Simulation summary

We ran PBEsol on the Bi3Se2Te2 (110) surface (#12) (8.3 Å thick layer) and found that its calculated smallest direct gap is 0.204 eV.